Crystal  Symmetry  System  Theory  Remark  γ$_{surf}$ [J/m2]
tetragonal La$_{2}$AuGe (110) surface  P4/mmm  10.3 Å thick  r2SCAN  -  0.72
SrMnRhGe2  I-4m2  (100) surface, 4.1 Å film  PBEsol  -  1.34
tetragonal Cs$_{2}$NiH$_{4}$ (100) surface  I4/mmm  6.1 Å thick  LDA  -  0.25
tetragonal TaMoN (110) surface  P4/nmm  6.5 Å thick  HSE06  doubtful: it includes the strain energy of another functional's geometry  2.68
cubic NbVMo$_{2}$ (110) surface  Fm$\bar{3}$m  8.8 Å thick  WC  doubtful: it includes the strain energy of another functional's geometry  2.95
orthorhombic TiTaMo$_{3}$ (100) surface  Fmm2  9.5 Å thick  vdW-DF  doubtful: it includes the strain energy of another functional's geometry  2.88
rhombohedral InSnBr$_{3}$ (11$\bar{2}$0) surface  R$\bar{3}$  7.8 Å thick  PBEsol  -  0.10
Ti3In2  R-3m  (0001) surface, 4.9 Å film  PBEsol  -  1.65
rhombohedral RhNiCu$_{2}$ (11$\bar{2}$0) surface  R$\bar{3}$m  3.9 Å thick  PBEsol  -  2.31
monoclinic BaCu$_{4}$P$_{2}$ (110) surface  C2/m  11.4 Å thick  PET-OMat-S (machine-learned potential)  -  0.80
rhombohedral Hf$_{2}$TiNbN$_{4}$ (11$\bar{2}$0) surface  R3m  6.2 Å thick  MACE-MPA-0 (machine-learned potential)  -  2.29
TiVZn4  P4/mmm  (101) surface, 10.6 Å film  r2SCAN  -  1.86
hexagonal CoNi$_{2}$InSb (11$\bar{2}$0) surface  P$\bar{6}$m2  8.2 Å thick  SCAN+rVV10  doubtful: it includes the strain energy of another functional's geometry  1.25
rhombohedral Cs$_{4}$ZnAs$_{2}$ (11$\bar{2}$0) surface  R$\bar{3}$m  15.4 Å thick  PBEsol  -  0.24
cubic MgRhCuSn (110) surface  F$\bar{4}$3m  8.9 Å thick  BEEF-vdW  doubtful: it includes the strain energy of another functional's geometry  0.88
orthorhombic BeZnSe$_{2}$ (010) surface  Pmn2$_{1}$  7.6 Å thick  PET-MAD-S 1.6 (machine-learned potential)  -  0.47
tetragonal RhCo$_{2}$Ni$_{2}$Al$_{5}$ (110) surface  P4/mmm  6.1 Å thick  HSE06  doubtful: it includes the strain energy of another functional's geometry  1.94
monoclinic Hf$_{2}$Nb$_{3}$TiC$_{6}$ (100) surface  C2/m  4.8 Å thick  HSE06  doubtful: it includes the strain energy of another functional's geometry  3.81
marcasite iron disulphide (100) surface  Pnnm  11.0 Å thick  LDA  doubtful: it includes the strain energy of another functional's geometry  2.33
tetragonal Na$_{2}$Fe$_{2}$OSe$_{2}$ (100) surface  I4/mmm  6.0 Å thick  HSE06  doubtful: it includes the strain energy of another functional's geometry  0.81
rhombohedral Co$_{2}$Pt$_{2}$Ni$_{3}$ (11$\bar{2}$0) surface  R3m  3.9 Å thick  PBEsol  -  2.45
CrAl8  I4/mmm  (001) surface, 3.9 Å film  r²SCAN+SOC  -  1.27
cubic TaMoNiAl (110) surface  F$\bar{4}$3m  6.5 Å thick  MACE-MPA-0 (machine-learned potential)  -  1.88
rhombohedral La$_{3}$ZnN (11$\bar{2}$0) surface  R$\bar{3}$c  3.5 Å thick  PBEsol  -  1.01
tetragonal Au$_{2}$SiTe$_{4}$ (101) surface  I$\bar{4}$2m  15.6 Å thick  PET-OMat-S (machine-learned potential)  -  0.15
TiMo  Pmmn  (010) surface, 11.0 Å film  PBEsol  -  2.81
trigonal CoNiCu$_{4}$ (11$\bar{2}$0) surface  P3m1  5.0 Å thick  PBEsol  -  2.21
tetragonal V$_{4}$MoPt$_{5}$ (110) surface  P4/mmm  3.8 Å thick  PBEsol  -  2.76
trigonal Mg$_{3}$Y$_{2}$Au$_{4}$ (0001) surface  P$\bar{3}$m1  9.5 Å thick  r2SCAN  -  0.75
tetragonal CaSn$_{2}$S$_{3}$ (110) surface  I4/mmm  8.6 Å thick  PET-OMAD-S (machine-learned potential)  -  0.34
tetragonal Hf$_{3}$RuPd$_{2}$ (110) surface  P4/mmm  9.0 Å thick  r²SCAN+SOC  doubtful: it includes the strain energy of another functional's geometry  1.72
tetragonal SmRu$_{2}$Si$_{2}$ (100) surface  I4/mmm  4.2 Å thick  LDA  doubtful: it includes the strain energy of another functional's geometry  2.29